Calculations on rhombohedral Ag3Se4Cl [R3m] with HSEsol yield a theoretical least direct gap of 1.55 eV, a theoretical band gap with spin-orbit coupling of 1.41 eV, a density of 5.32 g/cm³ and an energy above competing phases of 22 meV/atom.
With HSE06, we obtain for LuMoO4 [P-1] a theoretical least direct gap of 2.05 eV and a theoretical band gap with spin-orbit coupling of 1.96 eV.
Calculations on rhombohedral TiMo(PO4)3 [R-3] with HSE06 yield a theoretical least direct gap of 1.63 eV.
With HSE06, we obtain for cubic TiV2O7 [Pa-3] a theoretical least direct gap of 3.52 eV, a density of 2.78 g/cm³ and an energy above competing phases of -42 meV/atom.
Calculations on rhombohedral MgRuF6 [R-3] with HSE06 yield a theoretical least direct gap of 2.57 eV.
With HSE06, we obtain for orthorhombic BaGe2O5 [Cmce] a theoretical least direct gap of 3.91 eV.
Calculations on orthorhombic Au2O3 [Fdd2] with r2SCAN yield a theoretical least direct gap of 1.58 eV.
With r²SCANh, we obtain for Ca3Sn2O7 [Cmc21] a theoretical least direct gap of 4.46 eV, a density of 5.03 g/cm³ and an energy above competing phases of 24 meV/atom.